Simulation summary

the reaction Mo(CH3C(CH2)(CH3)N)((CH3)3CN)* → Mo((CH3)3CN)* + CH3C(CH2)(CH3)N* on Si-terminated hexagonal MoSi2(10-11) by optB88-vdW//rev-vdW-DF2 (remark: the same calculation in rev-vdW-DF2 missed its lab check; the saddle has no imaginary mode on a rigid slab) => Ea from the adsorbed reactant 1.17 eV
an isolated pair of neutral Br and Bi atoms, lowest electronic state found, head-on collision, by centre-of-mass energy by scalar-relativistic PBE0 (remark: not checked against measurements; lacks spin-orbit coupling, which matters here) => minimum interatomic separation R_min in a collision at 1 eV 2.023 angstrom, minimum interatomic separation R_min in a collision at 3 eV 1.936 angstrom, minimum interatomic separation R_min in a collision at 10 eV 1.760 angstrom, minimum interatomic separation R_min in a collision at 30 eV 1.527 angstrom, minimum interatomic separation R_min in a collision at 100 eV 1.230 angstrom
interstitially incorporated Li in amorphous Ti37Al27C36, relaxed from the largest voids, mean over sites by RPBE on r2SCAN geometries (remark: the same calculation in r2SCAN missed its lab check; a learned potential made the glass; single hops understate the barrier to diffusion) => migration barrier of the lowest-energy single hop, relative to its starting site 0.91 eV, formation energy of the saddle-point configuration of the lowest-barrier hop, with μ_Li = E(bulk Li) 1.09 eV
GaN (wurtzite), Gd content 33.3% of cation sites, (0001) film at +2% biaxial strain, one quasi-random Ga32Gd16N48 cell by DFT (r2SCAN) (remark: not checked against measurements) => stiffened longitudinal acoustic velocity along c 5.84 km/s
gaseous OsI4, name: osmium tetraiodide by binary-encounter-Bethe (BEB) theory on Hartree-Fock orbitals with an ωB97M-V threshold (remark: not checked against measurements; Hartree-Fock's electronic state may differ from DFT's) => maximum total electron-impact ionization cross section 25.3 Å², position of the maximum in the electron ionisation cross-section 57 eV
unsaturated bond on a Ga atom bonded to three As atoms, close to the interface of HfO2 on GaAs(110), 1.0 Å into the GaAs from interface 2, the lower (110) face of GaAs against HfO2, total charge 0, reaction: Ga• + HF → Ga-F + H by LC-ωPBE (remark: one path at one site in one model; the released atom ends up bonded, not free; not checked against measurements) => initial-state energy, EIS, with the lone neutral dangling bond and HF in the gas phase as the energy zero 0.27 eV, ΔEFS vs. DB⁰ + HF(g) -0.97 eV, asymptotic reaction energy (separated reactants to separated products) 0.28 eV
substrate-free ZrO2 film 4 cation layers thick, cut parallel to the (-111) plane of the monoclinic P21/c crystal, bare by one-shot HSE06 on r2SCAN+rVV10 orbitals and geometries (remark: not checked against measurements; the k-mesh can miss a band edge) => electron affinity measured from the bulk EC to the mean of the two surface vacuum levels 2.58 eV
InGaZnO4 with an amorphous structure, Ga atom (neighbours O at 1.88, 1.92, 1.97 and 2.05 Å; H at 1.63 Å; nearest metal Zn at 2.97 Å; 1.63 Å from the defect) at an O vacancy holding one H (charge -1; as H on metal; the missing O was bonded to 2 Ga and 1 Zn; nearest metals In at 2.0 Å, In at 2.1 Å, In at 2.4 Å, Ga at 2.8 Å and Ga at 3.5 Å) by DFT (r2SCAN) (remark: not checked against measurements; a learned potential made the glass; it may ionize in a larger cell; metals trap two of the electrons, and in HSE06 such forms are almost never as stable as charge +1; without the cell's charged background, about 0.2 eV higher per unit of positive charge; with the core hole its sign may differ) => initial-state Ga 1s core-level binding energy shift relative to the Ga average in the defect-free film -0.28 eV, initial-state Ga 1s core-level shift (CLS) from the same atom's binding energy in the pristine structure 0.09 eV
Co [P63/mmc], cleavage through a sheet of Si on Co sites in the (0001) plane, 4.78 Si per nm² or 1 per 4 primitive cells of the plane, neutral cell, cut between atomic planes 1.98 Å apart by DFT-PBEsol => largest site magnetic moment with the two halves pulled rigidly apart by 0.25 Å 1.71 μB, largest site magnetic moment with the two halves pulled rigidly apart by 0.45 Å 1.74 μB, largest site magnetic moment with the two halves pulled rigidly apart by 0.51 Å 1.74 μB, largest site magnetic moment with the two halves pulled rigidly apart by 0.65 Å 1.75 μB, largest site magnetic moment with the two halves pulled rigidly apart by 0.9 Å 1.76 μB, largest site magnetic moment with the two halves pulled rigidly apart by 1.4 Å 1.76 μB
3C-SiC (F-43m) at a substitutional Sb doping level of 4.5×10²⁰/cm³ (0.926% of C sites), periodic array of neutral dopants, at the undoped r2SCAN lattice by DFT (r2SCAN) (remark: not checked against measurements) => change in Fermi level penetration into the conduction band caused by the spin–orbit interaction (undoped host, rigid-band model, matched electron concentration) -0.001 eV
O_N substitutional defect at the 180° DW on (21-30) in wz-AlN, an IDB* with a kink every 2½ cells, whose step moves those kinks, at +2% biaxial strain across the polar axis, charge +1, one defect per 82 Å² of wall by r2SCAN on r2SCAN+rVV10 geometries (remark: not checked against measurements; uncorrected for its images' field, which can attract the wall) => barrier to the wall stepping through the defect in the more favorable direction 0.696 eV, activation energy for the domain wall to step through the defect (harder direction) 0.697 eV, overall activation energy for the domain wall to cross the defect, easier direction 0.963 eV, ΔE_barrier for the DW to pass the defect, overall, harder direction 1.020 eV
Mo(110) (clean surface), surface Mo atom (bonded to 10 Mo, and to 2 C of the adsorbate; 0.1 Å above the adsorbate-free surface's top heavy atom) beside intact adsorbed PhSH, coverage 0.89 per nm² by PBEsol ΔSCF on r2SCAN+rVV10 geometries (remark: its lab check passed, but had no case like this; at best metastable, as a reacted form is lower) => molybdenum 3d5/2 electron binding energy below the Fermi level after calibration against a single experimental peak 227.75 eV, ΔBE(Mo 3d5/2) vs. the substrate peak -0.15 eV
bare W(110), reaction MoCl5 → MoCl4* + Cl* at a full inhibitor layer of p-toluidine (bound by toluidine → C7H8N* + ½ H2; 2.0 per nm²), less one molecule per cell,, 1.48 nm² cell, gas at 10 Pa by transition-state theory on r2SCAN+rVV10 (remark: not checked against measurements; from a constrained structure, not a true saddle; other bonds change too; the product can fall back, so it assumes a further step that takes 1 s; with estimated vibrations) => base-10 logarithm of the per-site net rate in s⁻¹ at 250 °C, assuming no competing reactions 0.4, base-10 logarithm of the per-site net rate in s⁻¹ at 400 °C, assuming no competing reactions 0.5, base-10 logarithm of the per-site net rate in s⁻¹ at 550 °C, assuming no competing reactions 0.6
bulk SiGe (F-43m) in which 3.12% of the silicon sites are occupied by indium (impurity density 7.3×10²⁰ cm⁻³), ordered alloy, periodic array of neutral dopants, at the undoped r2SCAN lattice, no spin-orbit coupling by LAK on r2SCAN geometries (remark: not checked against measurements) => valence band maximum minus Fermi energy for the pristine crystal with an equal number of holes in the rigid-band picture 0.289 eV, rigid-band DOS at EF of the host at the same p-type carrier concentration 4.1e+21 per eV per cm³
vacuum-separated Hf0.5Zr0.5O2 (101) slab containing 5 cation planes and constructed from the tetragonal structure (space group P42/nmc), indexed on a 3.6 × 3.6 × 5.2 Å cell, Hf and Zr in alternate planes, at +1.5% biaxial strain, bare by r2SCAN on r2SCAN+rVV10 geometries (remark: not checked against measurements) => energy of the equally strained parent crystal relative to the unstrained bulk monoclinic (P21/c) phase 120.0 meV per cation
gas-phase dissociation ZnCpEt⁺ (rearranged) → ZnEt + Cp⁺ by ωB97M-V//ωB97X-D3(BJ) (remark: not checked against measurements) => energy change on dissociation at 0 K 3.24 eV
amorphous Ta2O5 with 4.7 OH per 100 Å² of surface, reaction [C2H5O]* + HfCl4 → Cl* + [C2H5O]HfCl3 at a full inhibitor layer of ethanol (bound by EtOH + OH* → C2H5O* + H2O; 4.7 per nm²), 1.27 nm² cell by ωB97M-V//r2SCAN+rVV10 (remark: not checked against measurements; in the adsorbed product the ligand only bridges to the surface; one patch of a glass that a learned potential made; the slab has a lower form) => ΔE_rxn (separated reactants → adsorbed products) -1.32 eV
benzaldehyde adsorbed on bare β-Mo2N(001), coverage 0.69 per nm², intact by rev-vdW-DF2 (remark: the surface is metastable, as it has a lower form) => shortest C_ads–Mo_surf bond distance 2.22 angstrom
MFM capacitor at V = 0 (film: Pca21 ZrO2 (001), both electrodes: WN (0001) with W termination), 8 cation planes thick, NiAs-type WN strained to fit the film, abrupt single-domain model, polarization counted from cubic fluorite by TASK on r2SCAN+rVV10 geometries (remark: the same calculation in r2SCAN+rVV10 missed its lab check; the electrode is strained by up to 6.8%; includes any change in the interface's bonding) => electron barrier with polarization pointing away from the electrode minus that with it pointing toward the electrode 0.01 eV
Si0.5Ge0.5(100)-(2×1), with one F on each dimer atom, etch step (*Ge)SiF3 + *Ge-F → *Ge + *Ge + SiF4(g) (SiF4 leaving, with a neighbour's F; once the site has reacted with 2 F2), at a site where one Si atom starts bonded to F at 1.56, F at 1.59, F at 1.59, Ge at 2.36 Å, 1.22 nm² cell by rev-vdW-DF2//r2SCAN+rVV10 (remark: r2SCAN+rVV10 missed its lab check on barriers; one random arrangement of the alloy) => forward activation energy 0.51 eV, reverse barrier from the adsorbed products 1.51 eV
BBB adsorbed on Si-terminated CoSi2(111) by r2SCAN+rVV10//rev-vdW-DF2 (remark: the same calculation in rev-vdW-DF2 missed its lab check; a pose that displaces a surface atom is lower) => formation energy relative to BH3(g) and H2(g) -1.20 eV
gas-phase reaction HfI4 + SiH(NH2)3 → HfHI3 + SiI(NH2)3, second reactant: a molecular model of a hydride on nitride; surface modeled: silicon nitride by PW6B95-D3(BJ)//ωB97X-D3(BJ) (remark: not checked against measurements) => 298 K reaction enthalpy 99.5 kJ/mol
SiBr2Cl adsorbed on Si-terminated Mo5Si3(110) by rev-vdW-DF2 (remark: this method missed its lab check) => formation energy ΔEf with respect to gaseous HCl, SiH4, HBr and H2 -3.60 eV
reaction SiOH* → OH* + Si* on Ru/Si-terminated CsCl-type RuSi(110) by RPBE//rev-vdW-DF2 (remark: not checked against measurements) => energy of reaction with all species adsorbed separately 1.14 eV
amorphous Ga-Zn oxide (Ga:Zn = 1:1), O atom (bonded to 2 Ga and 1 Zn; 2.84 Å from the defect) at an O vacancy (charge +2; the missing O was bonded to 2 Ga and 1 Zn; nearest metals Zn at 2.7 Å, Ga at 2.7 Å, Ga at 3.1 Å, Zn at 3.7 Å and Ga at 3.8 Å) by DFT (r2SCAN) (remark: such values missed their lab check; a learned potential made the glass) => nuclear quadrupole coupling constant C_Q of ¹⁷O 5.04 MHz, asymmetry parameter of the nuclear quadrupole interaction 0.50
gas-phase ion-pair formation e⁻ + ScHEt2 → ScEt2⁺ (rearranged) + H⁻ + e⁻ by r2SCAN-D4//ωB97X-D3(BJ) (remark: not checked against measurements) => thermochemical threshold at 0 K 7.67 eV
one molybdenum atom on an unsupported, defect-free monolayer of 1H-MoSe2 by RPBE on r2SCAN+rVV10 geometries (remark: the same calculation in r2SCAN+rVV10 missed its lab check) => ETS − E_free atom for penetration through the sheet 0.10 eV
AlN (aluminium nitride), Fe substituting for Al (Fe_Al), charge +1, 4 unpaired electrons, no free-carrier scattering, 1e20 defects/cm³ by HSE06 (partly with r2SCAN force constants) + T-matrix and Boltzmann transport (remark: the same calculation in r2SCAN missed its lab check on dopants that give free carriers; the defect's scattering is probably a little low; leaves out scattering by the defect's spin or reorientation) => average phonon-defect scattering rate at 2 THz 0.91 ns⁻¹, average phonon-defect scattering rate at 3 THz 5.0 ns⁻¹, average phonon-defect scattering rate at 4 THz 20 ns⁻¹, average phonon-defect scattering rate at 6 THz 180 ns⁻¹, average phonon-defect scattering rate at 8 THz 98 ns⁻¹, average phonon-defect scattering rate at 12 THz 120 ns⁻¹
α-cristobalite SiO2(101) with 4.9 single silanols per nm², etch step (*O)3GeF + HF(g) + H2O(g) → (*O)2GeF2 + *OH + H2O(g) (HF breaking the Ge-O back bond, with H2O as the proton's relay; Ge in place of the reacting Si atom), 1.63 nm² cell by RPBE//r2SCAN+rVV10 (remark: r2SCAN+rVV10 missed its lab check on barriers; a barrierless path may exist; a higher saddle may lie on the way; a lower path may exist; the saddle covers only a later part of the step) => barrier height ΔE‡ above the adsorbed pre-reaction complex 1.25 eV, barrier height relative to the separated reactants 0.47 eV
surface reaction CH3C(CH)OH_ads → CH3C(CH)O_ads + H_ads on NiSi(111), Ni/Si termination by optB88-vdW//rev-vdW-DF2 (remark: not checked against measurements) => energy of reaction with all species adsorbed separately -1.26 eV
pair of neutral Ba and Pt atoms in vacuum, lowest electronic state found, classical scattering by the repulsive part of the potential, by centre-of-mass energy by scalar-relativistic LDA (remark: not checked against measurements) => momentum-transfer cross section at 100 eV 5.54 Å², momentum-transfer cross section at 300 eV 3.79 Å², momentum-transfer cross section at 1000 eV 2.26 Å², momentum-transfer cross section at 3000 eV 1.28 Å²
bare Ru(0001) slab, reaction [C2H3O2]* + HfI4 → I* + [C2H3O2]HfI3* at a full inhibitor layer of acetic acid (bound by AcOH → C2H3O2* + ½ H2; 7.6 per nm²), less one molecule per cell,, 1.57 nm² cell, gas at 10 Pa by transition-state theory on rev-vdW-DF2//r2SCAN+rVV10 (remark: not checked against measurements; a higher saddle may lie on the way; from a constrained structure, not a true saddle; the top may be a constrained point on the way into the layer; with estimated vibrations) => base-10 logarithm of the per-site net rate in s⁻¹ at 150 °C, assuming no competing reactions -5.4, base-10 logarithm of the per-site net rate in s⁻¹ at 250 °C, assuming no competing reactions -4.6, base-10 logarithm of the per-site net rate in s⁻¹ at 350 °C, assuming no competing reactions -4.0